Simulation summary

HgBr2 in P-3m1, neutral Cu interstitial, 27-atom cell, Br-rich / HSE06+D3(BJ) (remark: doubtful: it includes the strain energy of another functional's geometry) / defect formation energy: 1.0 eV
Ge2SSe in #14, two-dimensional crystal, 1 ML / DFT-LDA (remark: doubtful: it relaxed to a cell whose proportions differ from the given one's by over 8%) / cleavage energy: 0.5 J/m²
Sc6IrAg5 in #71, V_{Ag} (q = 0) defect (site 2 of 3), 24-atom simulation cell / r2SCAN meta-GGA / mean outward shift of the defect site's first shell of neighbours: -0.017 Å / largest shift of a host atom: 0.093 Å
Au2Ag3, (100)-oriented film, ca. 10 Å thick, outermost silver exchanged for copper / DFT (PBEsol) / mean distance to the nearest neighbour: 2.633 Å / height between the outermost atoms: 6.970 Å / distance from a replaced site to the nearest atom of the rest of the film: 2.608 Å
La2Au4Ga3Al in #21, Ag_{Au} defect (site 2 of 3), 1/12 substitution / DFT (PBEsol) / lattice constant a: 6.237 Å / lattice constant b: 6.270 Å / lattice constant c: 10.40 Å / mean distance from the doped site to its 4 nearest neighbours: 2.621 Å / change in volume per atom: 0.051 %
MgVO2 in #12, Sr_{Mg} defect, 1/8 substitution / r2SCAN meta-GGA / net spin moment of the cell: 0.000 μB / largest spin moment on one atom: 2.328 μB
(100)-oriented Ba2UCuO6 surface in #87, film thickness 5.7 Å / HISS / net moment: 0.1 μB per atom
(11-20)-oriented Ca2Cu2PAs surface in #187, film thickness 8.1 Å / optB86b-vdW (remark: doubtful: it includes the strain energy of another functional's geometry) / surface energy: 1.2 J/m²
HfTiN2 in R-3m, neutral Hf-on-Ti antisite, 28-atom cell, from the pure elements / r2SCAN meta-GGA (remark: doubtful) / defect formation energy: 0.1 eV
Heusler NbCo2Al in Fm-3m / r2SCAN meta-GGA / calculated band gap: 0.0 eV
Ni2Co3RuSi4 in #10 / r2SCAN meta-GGA / density of states within about 0.4 eV of the Fermi level: 0.596 states/eV per atom
(010)-oriented MoPt5 surface in #65, film thickness 11.8 Å / mBEEF / work function: 5.4 eV
HgAlGaSe2Te2 in #5 / PET-OMAD-S (machine-learned potential) / volume: 28 Å³ per atom
OsRuP4 in #10 / HSE06 hybrid DFT / calculated band gap: 1.2 eV
Ca2Ir4ZnGa3 in #115 / DFT (PBEsol) / bulk modulus: 131 GPa
(010)-oriented Ta2Ni5 surface in #72, film thickness 10.9 Å / MS0 (remark: doubtful: it includes the strain energy of another functional's geometry) / surface energy: 2.6 J/m²
Ca3TaNb3N8 in #166, P_{N} defect (3-fold site), 12.5% P-doped / r2SCAN meta-GGA / lattice constant a: 6.403 Å / lattice constant c: 17.33 Å / mean distance from the doped site to its 3 nearest neighbours: 2.508 Å / change in volume per atom: 6.848 %
BaSr5N3H3 in P31m / r2SCAN meta-GGA / bulk modulus: 39 GPa
NiGaF6 in #148 / r2SCAN meta-GGA (remark: doubtful: the run may have ended in a false, metastable or unconverged electronic or spin state) / density of states within about 0.2 eV of the Fermi level: 0.796 states/eV per atom / spin polarisation near the Fermi level: 16.10 %
Y2Au2In in #127, V_{Au} (q = 0) defect, 30-atom simulation cell / HSE06 hybrid DFT / density of states within about 0.4 eV of the Fermi level: 0.518 states/eV per atom
PdAu3Ag5Sn3 in P3m1, neutral Pd vacancy, 48-atom cell / r2SCAN meta-GGA / mean outward shift of the defect site's first shell of neighbours: -0.047 Å / largest shift of a host atom: 0.106 Å
NbMoSe3Te in #164, S_{Se} defect (site 3 of 3), 1/18 substitution / optB88-vdW (remark: doubtful: it includes the strain energy of another functional's geometry) / substitution energy: -0.5 eV
K7LiO4 in P-43m / HSE06 hybrid DFT / density: 2.348 g/cm³ / mean distance to the nearest neighbour: 2.666 Å / lattice constant a: 6.247 Å / mean distance from Li to its 4 nearest neighbours: 2.585 Å / mean distance from K to its 4 nearest neighbours: 2.724 Å
V3MnGa2C2 in P3m1, neutral H interstitial, 32-atom cell / r²SCAN+rVV10 / density of states within about 0.4 eV of the Fermi level: 0.440 states/eV per atom / spin polarisation near the Fermi level: -18.36 % / largest spin moment on one atom: 2.707 μB
BiSO3F in P21/m / HSEsol+SOC / calculated smallest direct gap: 3.253 eV / hole mass (harmonic mean over directions): 0.852 m_e
YSc5AlN7 in #8, Y_{Sc} (q = 0) defect (site 4 of 5), 28-atom simulation cell / r2SCAN meta-GGA / calculated widest gap near the Fermi level: 0.571 eV / calculated gap between filled and empty levels: 0.571 eV
(11-20)-oriented Mg2Cd3SeTe4 surface in #160, film thickness 9.0 Å / DFT (PBEsol) / surface energy: 0.3 J/m²
MgGeSbAs in #24 / DFT (PBEsol) / shear modulus (Hill average): 20.54 GPa / Young's modulus (Hill average): 54.06 GPa / Poisson's ratio (Hill average): 0.316 / longitudinal speed of sound in a polycrystal: 4.157 km/s / transverse speed of sound in a polycrystal: 2.157 km/s / elastic Debye temperature: 237.8 K
YMn4Si2 in Cmmm, (110) surface, 14.7 Å film / HISS / density of states within about 0.2 eV of the Fermi level: 0.315 states/eV per atom
(100)-oriented RbCaF3 surface in #127, film thickness 12.5 Å / DFT (PBEsol) / electron affinity: 1.5 eV
Ti3Pd4In2 in #164 / MACE-MPA-0 (machine-learned potential) / energy of formation: -0.5 eV per atom
2H-NbS2, Ru_{Nb} defect, 1/8 substitution / r²SCAN+D3(BJ) / substitution energy: 1.2 eV